HSE06 hybrid DFT predicts that CrNi8V (#83) (+2.4% (001) biaxial strain, out-of-plane dimension fixed) has a theoretical VBM–CBM gap of 0.0 eV.
HSE06 hybrid DFT predicts that AlAs3In5P3 (#156) has a theoretical VBM–CBM gap of 1.1 eV.
HSE06 hybrid DFT predicts that ordered In0.25Ga0.75P0.75As0.25 (#160) (-0.5% equibiaxial strain in (0001)) has a theoretical VBM–CBM gap of 1.2 eV.
HSE06 hybrid DFT predicts that Cd4Se5TeZn2 (#156) (at 0.5 gigapascals) has a theoretical VBM–CBM gap of 0.8 eV.
DFT-LDA gives ZrHfNbN3 (P3m1) (-1.5% biaxial strain in the (0001) plane) a theoretical VBM–CBM gap of 0.0 eV.
HSE06 hybrid DFT predicts that MgTe3Zn2 (#44) has a theoretical VBM–CBM gap of 2.5 eV.
HSE06 hybrid DFT predicts that Fe7Mn (#225) (keeping the MnNi7 lattice) has a theoretical VBM–CBM gap of 0.0 eV.
HSE06 hybrid DFT predicts that BiSbSnZn (#160) has a theoretical VBM–CBM gap of 0.0 eV.
r2SCAN0 gives M'-GdO4Ta (+1% equibiaxial strain in (001)) a theoretical VBM–CBM gap of 6.8 eV.
PBEsol+DMFT predicts that half-Heusler GeIrNb has a theoretical VBM–CBM gap of 0.6 eV.
LDA (VWN) predicts that HfPtSSe3 (#156) (+4.5% (0001) biaxial strain, out-of-plane dimension fixed) has a theoretical VBM–CBM gap of 0.5 eV.
optB88-vdW gives Ba2F6Sn (#71) a theoretical VBM–CBM gap of 4.0 eV.